Calculated properties

- MoSTe [P63mc], Sb substituting for Mo, 1 in 8: DFT-PBE (remark: doubtful: it includes the strain energy of another functional's geometry) substitution energy 3.84 eV